compound	space group	system	method	remark	result
trigonal TiCo2Si6	P-3m1, trigonal	-	revTPSS	-	average DOS within approximately ±0.2 eV of the Fermi level 0.352 states/eV per atom
TiW2NiSi4	Pm	+2.4% uniaxial strain along [010], other dimensions held	r2SCAN meta-GGA	-	average DOS within approximately ±0.2 eV of the Fermi level 0.623 states/eV per atom
CuAg	Pmma	-	rSCAN	-	average DOS within approximately ±0.2 eV of the Fermi level 0.319 states/eV per atom
orthorhombic La4GeSi3	Pmm2, orthorhombic	+0.75% isotropic strain within the (001) plane	DFT (PBEsol)	-	average DOS within approximately ±0.2 eV of the Fermi level 0.917 states/eV per atom; energy difference ΔE with respect to the unstrained lattice 1.300 meV/atom; average in-plane normal stress (+ tensile, − compressive) 1.057 GPa
Sr3Zn	P4/mmm	+2% biaxial strain in the (001) plane	HSE06 hybrid DFT	-	average DOS within approximately ±0.2 eV of the Fermi level 0.640 states/eV per atom; average Fermi velocity 5.304 10⁵ m/s
orthorhombic NbRu2Co	Pmm2, orthorhombic	-	SOGGA	-	average DOS within approximately ±0.2 eV of the Fermi level 1.080 states/eV per atom
Nb5Ni	Cmmm	+1% uniaxial strain along [001]	r2SCAN meta-GGA	-	average DOS within approximately ±0.2 eV of the Fermi level 0.960 states/eV per atom; energy difference ΔE with respect to the unstrained lattice 0.862 meV/atom; uniaxial tensile stress (negative in compression) 1.744 GPa
MoAlO2	R-3m	-	HSE06 hybrid DFT	-	average DOS within approximately ±0.2 eV of the Fermi level 0.184 states/eV per atom; average Fermi velocity 8.699 10⁵ m/s
SnTe3	P21/m	on the lattice of FeTe3	HSE06 hybrid DFT	-	average DOS within approximately ±0.2 eV of the Fermi level 0.406 states/eV per atom
Y4Sb3S	Pmm2	+0.5% biaxial strain in the (100) plane	DFT (PBEsol)	-	average DOS within approximately ±0.2 eV of the Fermi level 0.363 states/eV per atom; energy difference ΔE with respect to the unstrained lattice 0.501 meV/atom; average in-plane normal stress (+ tensile, − compressive) 0.617 GPa
tetragonal TiNi2Ga	P4/mmm, tetragonal	-	HSEsol	-	average DOS within approximately ±0.2 eV of the Fermi level 0.488 states/eV per atom; average Fermi velocity 3.804 10⁵ m/s; Voigt–Reuss–Hill shear modulus 66.57 GPa; aggregate Young's modulus Y (VRH) 177.5 GPa; single-crystal elastic constant C11 241.8 GPa; single-crystal elastic constant C12 166.6 GPa
Sr4Zn	I4/mmm	-	BEEF-vdW	-	average DOS within approximately ±0.2 eV of the Fermi level 1.066 states/eV per atom
rhombohedral BiSb2Te4	R-3m, rhombohedral	-	BEEF-vdW	doubtful	average DOS within approximately ±0.2 eV of the Fermi level 0.562 states/eV per atom
MoPtAl	Cmmm	-	optB88-vdW	-	average DOS within approximately ±0.2 eV of the Fermi level 0.483 states/eV per atom
orthorhombic LaRhSi2	Cmcm, orthorhombic	-	DFT (PBEsol)	-	average DOS within approximately ±0.2 eV of the Fermi level 0.543 states/eV per atom
orthorhombic BaOsN3	Pmc2_1, orthorhombic	-	mBEEF	-	average DOS within approximately ±0.2 eV of the Fermi level 0.148 states/eV per atom
Al2CuInO5	P3m1	-	TASK	-	average DOS within approximately ±0.2 eV of the Fermi level 0.418 states/eV per atom; near-EF spin polarization -63.33 %; largest atomic spin magnetic moment 0.111 μB
trigonal Rh3CuAl2	P3m1, trigonal	-	mBEEF	-	average DOS within approximately ±0.2 eV of the Fermi level 0.472 states/eV per atom
orthorhombic Nb3Mo5	Imm2, orthorhombic	-	HSE06 hybrid DFT	-	average DOS within approximately ±0.2 eV of the Fermi level 0.403 states/eV per atom
tetragonal AgZrNO	P4/mmm, tetragonal	pressure: 10 GPa	HSEsol	-	average DOS within approximately ±0.2 eV of the Fermi level 0.171 states/eV per atom; average Fermi velocity 7.975 10⁵ m/s
Sr2NiAg	P63/mmc	-	r2SCAN+rVV10	-	average DOS within approximately ±0.2 eV of the Fermi level 0.732 states/eV per atom
tetragonal cupric oxide (CuO)	P4_2/mmc, tetragonal	-	r2SCAN meta-GGA	-	average DOS within approximately ±0.2 eV of the Fermi level 0.538 states/eV per atom; average Fermi velocity 3.070 10⁵ m/s
orthorhombic MoAu5	Cmmm, orthorhombic	-	WC	not the ground state	average DOS within approximately ±0.2 eV of the Fermi level 0.755 states/eV per atom; near-EF spin polarization -12.53 %; largest atomic spin magnetic moment 1.502 μB
tetragonal Ga2AlP2As	I4/mmm, tetragonal	with the lattice vectors of In2AlP2As	PBEsol+D3(BJ)	-	average DOS within approximately ±0.2 eV of the Fermi level 0.545 states/eV per atom
tetragonal Ru3Ni2Cu	P4mm, tetragonal	-	r2SCAN meta-GGA	-	average DOS within approximately ±0.2 eV of the Fermi level 1.182 states/eV per atom
CsCd4Bi3	P4/mmm	+2.4% uniaxial strain along [110], other dimensions held	r2SCAN-L	-	average DOS within approximately ±0.2 eV of the Fermi level 0.135 states/eV per atom
orthorhombic Sr2Si3	Cmcm, orthorhombic	-	r2SCAN meta-GGA	-	average DOS within approximately ±0.2 eV of the Fermi level 0.465 states/eV per atom
trigonal HfTi5C4	P3m1, trigonal	pressure: 4 GPa	r2SCAN meta-GGA	-	average DOS within approximately ±0.2 eV of the Fermi level 0.293 states/eV per atom
monoclinic TaNb4	C2/m, monoclinic	-	HSE06 hybrid DFT	-	average DOS within approximately ±0.2 eV of the Fermi level 1.156 states/eV per atom
orthorhombic In3BN2As2	Pmm2, orthorhombic	-	OFR2	-	average DOS within approximately ±0.2 eV of the Fermi level 0.396 states/eV per atom
trigonal ZrSnSe2Te2	P-3m1, trigonal	+3% biaxial (0001) strain at constant perpendicular cell length	v2-sregTM	-	average DOS within approximately ±0.2 eV of the Fermi level 0.212 states/eV per atom
orthorhombic CdSnS	Cmcm, orthorhombic	pressure: 1 GPa	r2SCAN+rVV10	-	average DOS within approximately ±0.2 eV of the Fermi level 0.245 states/eV per atom